## Cu2ZnSnSeTe3 (Cm, #8), neutral tin vacancy defect, 32 atoms per supercell
r2SCAN results
average outward displacement of the defect's nearest neighbors: -0.182 angstrom
max. displacement of host atoms: 0.235 angstrom

## Pt7Ge (Fm-3m, #225), neutral platinum antisite on the germanium site, 32 atoms per supercell
r2SCAN results
average outward displacement of the defect's nearest neighbors: 0.032 angstrom
max. displacement of host atoms: 0.032 angstrom

## Ge8SSe3Te4 (Pm), neutral Ge vacancy (site 5 of 8), 32-atom cell
r2SCAN+rVV10 results
average outward displacement of the defect's nearest neighbors: 0.235 angstrom
max. displacement of host atoms: 0.406 angstrom

## In5Al3PSb7 (Pm), neutral In vacancy (site 4 of 5), 32-atom cell
r2SCAN results
average outward displacement of the defect's nearest neighbors: -0.170 angstrom
max. displacement of host atoms: 0.500 angstrom

## ScGeNbO6 (P42nm), neutral Ge vacancy, 36-atom cell
r2SCAN results
average outward displacement of the defect's nearest neighbors: 0.188 angstrom
max. displacement of host atoms: 0.635 angstrom

## VFeCoGa (F-43m, #216), neutral gallium vacancy defect, 32 atoms per supercell
r2SCAN results
remark: doubtful
average outward displacement of the defect's nearest neighbors: -0.145 angstrom
max. displacement of host atoms: 0.304 angstrom

## Pd5Si (Cmcm, #63), neutral palladium vacancy defect (next to 10 Pd and 3 Si), 36 atoms per supercell
r2SCAN results
average outward displacement of the defect's nearest neighbors: -0.044 angstrom
max. displacement of host atoms: 0.116 angstrom

## La3Pt2In3 (P-62m, #189), neutral lanthanum vacancy defect, 24 atoms per supercell
PBEsol results
average outward displacement of the defect's nearest neighbors: -0.177 angstrom
max. displacement of host atoms: 0.657 angstrom

## MgLaCu (P-62m), neutral La-on-Cu antisite (9-fold site), 27-atom cell
r2SCAN results
average outward displacement of the defect's nearest neighbors: 0.128 angstrom
max. displacement of host atoms: 0.232 angstrom

## In3Ga5As8 (Pm), neutral Ga vacancy (site 5 of 5), 32-atom cell
r2SCAN results
average outward displacement of the defect's nearest neighbors: -0.166 angstrom
max. displacement of host atoms: 0.244 angstrom

## TaW2Mo (Fm-3m), neutral Ta vacancy, 32-atom cell
r2SCAN results
average outward displacement of the defect's nearest neighbors: -0.063 angstrom
max. displacement of host atoms: 0.063 angstrom

## LiRuBi2O6 (P2_1/c, #14), neutral oxygen vacancy defect (4-fold site), 40 atoms per supercell
r2SCAN results
remark: not the ground state
average outward displacement of the defect's nearest neighbors: 0.083 angstrom
max. displacement of host atoms: 0.317 angstrom

## Ta5W4Pd (P4/mmm, #123), neutral tantalum antisite on the tungsten site (8-fold site), 40 atoms per supercell
r2SCAN results
average outward displacement of the defect's nearest neighbors: 0.027 angstrom
max. displacement of host atoms: 0.027 angstrom

## ordered Nb3Al0.5Ga0.5 (Pm-3, #200), neutral niobium antisite on the gallium site, 32 atoms per supercell
r2SCAN results
average outward displacement of the defect's nearest neighbors: 0.019 angstrom
max. displacement of host atoms: 0.044 angstrom

## AuCuSn3 (P-1, #2), neutral gold antisite on the copper site, 30 atoms per supercell
PBEsol results
average outward displacement of the defect's nearest neighbors: 0.087 angstrom
max. displacement of host atoms: 0.255 angstrom

## ordered CdSe0.25Te0.75 (Pc, #7), neutral cadmium vacancy defect (site 1 of 4), 32 atoms per supercell
PBEsol results
average outward displacement of the defect's nearest neighbors: -0.186 angstrom
max. displacement of host atoms: 0.327 angstrom